Au4AgGa in Cmmm, no. 65 by optB86b-vdW → mean density of states in a window of roughly ±0.2 eV centred on E_F 0.317 states/eV per atom
1T-hafnium ditelluride, uniaxial [11-20] strain of -1.6% by OFR2 → mean density of states in a window of roughly ±0.2 eV centred on E_F 0.221 states/eV per atom, mean magnitude of the group velocity on the Fermi surface 3.974 10⁵ m/s
Cu2InGa4 in C2/m, no. 12 by PBEsol → mean density of states in a window of roughly ±0.2 eV centred on E_F 0.335 states/eV per atom
RuPd3Ge2Si2 in P4mm, no. 99 by r2SCAN → mean density of states in a window of roughly ±0.2 eV centred on E_F 0.183 states/eV per atom, spin polarisation near the Fermi level 16.60 %, maximum site-projected spin moment 0.598 μ_B
ZrW2HfC4 in C2/m, no. 12, keeping the ZrW2TiC4 lattice by r2SCAN → mean density of states in a window of roughly ±0.2 eV centred on E_F 0.262 states/eV per atom
P (phosphorus) in R-3m, no. 166, starting from the R-3m structure by rev-vdW-DF2 → mean density of states in a window of roughly ±0.2 eV centred on E_F 0.149 states/eV per atom
SrAuCuGe2 in I-4m2 by LDA → mean density of states in a window of roughly ±0.2 eV centred on E_F 0.313 states/eV per atom
ordered Ta0.1Nb0.9 in P4/mmm, no. 123 by rMS-RPBEl (remark: doubtful: the k-mesh, or the interpolation on it, may be too coarse) → mean density of states in a window of roughly ±0.2 eV centred on E_F 1.583 states/eV per atom
Sr2LaSnO in P4/mmm, no. 123 by r2SCAN → mean density of states in a window of roughly ±0.2 eV centred on E_F 0.487 states/eV per atom, Hill shear modulus 38.05 GPa, E_VRH 93.39 GPa, C11 102.5 GPa, C12 28.78 GPa, C13 33.80 GPa
TaHf2Cr4Mo in Pmmm, no. 47 by optB86b-vdW → mean density of states in a window of roughly ±0.2 eV centred on E_F 1.147 states/eV per atom
Cd4Pd2GaAl in P-6m2, no. 187 by r2SCAN+rVV10 → mean density of states in a window of roughly ±0.2 eV centred on E_F 0.212 states/eV per atom
CrAl3 in I4/mmm, -2% uniaxial strain along [001] by LDA (remark: not the ground state) → mean density of states in a window of roughly ±0.2 eV centred on E_F 0.626 states/eV per atom, spin polarisation near the Fermi level 29.74 %, maximum site-projected spin moment 1.700 μ_B, magnetocrystalline anisotropy energy (MAE, easy axis positive) 0.012 meV/atom, magnetocrystalline anisotropy energy per unit volume (positive values favor an easy axis) 0.141 MJ/m³, μ_orb of the most magnetic element 0.003 μ_B
ScPtAuAl in F-43m by HSEsol+SOC → mean density of states in a window of roughly ±0.2 eV centred on E_F 0.371 states/eV per atom, mean magnitude of the group velocity on the Fermi surface 8.308 10⁵ m/s
RhAgCu2 in Pmm2, no. 25 by LDA → mean density of states in a window of roughly ±0.2 eV centred on E_F 0.721 states/eV per atom
D019 WCo3 in P6_3/mmc, no. 194, +1.6% biaxial (10-10) strain at constant perpendicular cell length by PBEsol → mean density of states in a window of roughly ±0.2 eV centred on E_F 0.736 states/eV per atom, spin polarisation near the Fermi level -7.48 %, maximum site-projected spin moment 0.366 μ_B, average in-plane normal stress (+ tensile, − compressive) 10.76 GPa
Ta6Mo in I4/mmm, no. 139, external pressure of 1.5 GPa by OFR2 → mean density of states in a window of roughly ±0.2 eV centred on E_F 1.170 states/eV per atom
MoGa in I41/amd by vdW-DF-C09 → mean density of states in a window of roughly ±0.2 eV centred on E_F 0.633 states/eV per atom
MnV in Pm-3m, no. 221 by PBEsol → mean density of states in a window of roughly ±0.2 eV centred on E_F 0.365 states/eV per atom, mean magnitude of the group velocity on the Fermi surface 5.032 10⁵ m/s, Hill shear modulus 128.3 GPa, E_VRH 331.5 GPa, C11 531.7 GPa, C12 131.9 GPa
RhCo2 in Fd-3m by LDA → mean density of states in a window of roughly ±0.2 eV centred on E_F 1.298 states/eV per atom, spin polarisation near the Fermi level -74.13 %, maximum site-projected spin moment 1.802 μ_B
NbNi7 in P-6m2 by r2SCAN → mean density of states in a window of roughly ±0.2 eV centred on E_F 1.392 states/eV per atom, Hill shear modulus 81.89 GPa, E_VRH 219.2 GPa, C11 346.1 GPa, C12 180.3 GPa, C13 146.2 GPa
β-Nb2C in P-31m by r2SCAN → mean density of states in a window of roughly ±0.2 eV centred on E_F 0.401 states/eV per atom
VPt in Pm-3m, no. 221, keeping the TiPt lattice by PBEsol+SOC → mean density of states in a window of roughly ±0.2 eV centred on E_F 1.723 states/eV per atom, maximum site-projected spin moment 1.669 μ_B, maximum absolute site-resolved orbital moment m_orb 0.083 μ_B
Ta3SnGe5 in C2, no. 5 by HSE06 → mean density of states in a window of roughly ±0.2 eV centred on E_F 0.312 states/eV per atom
TiCo4Ir in F-43m, no. 216 by rev-vdW-DF2 → mean density of states in a window of roughly ±0.2 eV centred on E_F 1.293 states/eV per atom, spin polarisation near the Fermi level -60.26 %, maximum site-projected spin moment 1.445 μ_B
TiSn2S2Te2Se2 in C2/m, no. 12 by r2SCAN+D3(BJ) → mean density of states in a window of roughly ±0.2 eV centred on E_F 0.272 states/eV per atom
AgCu3 in P4/nmm, no. 129 by PBEsol → mean density of states in a window of roughly ±0.2 eV centred on E_F 0.289 states/eV per atom
CoIrHf3Si4 in Cm, no. 8 by r2SCAN → mean density of states in a window of roughly ±0.2 eV centred on E_F 0.479 states/eV per atom
La6SiPb2 in Amm2, no. 38 by r2SCAN → mean density of states in a window of roughly ±0.2 eV centred on E_F 0.809 states/eV per atom
SrMgAg2In2 in P-3m1, no. 164 by HSE12s → mean density of states in a window of roughly ±0.2 eV centred on E_F 0.387 states/eV per atom
ScMnPd2 in P4/mmm, no. 123 by LDA → mean density of states in a window of roughly ±0.2 eV centred on E_F 0.632 states/eV per atom, mean magnitude of the group velocity on the Fermi surface 3.455 10⁵ m/s, spin polarisation near the Fermi level -83.37 %, maximum site-projected spin moment 3.441 μ_B
V3C in Cmcm, no. 63 by PBEsol → mean density of states in a window of roughly ±0.2 eV centred on E_F 0.542 states/eV per atom
chromium gallium carbide MAX phase, [0001] axis strained by +3%, remaining dimensions unchanged by PBEsol → mean density of states in a window of roughly ±0.2 eV centred on E_F 0.860 states/eV per atom, E_strain 10.53 meV/atom, uniaxial normal stress (compression negative) 10.11 GPa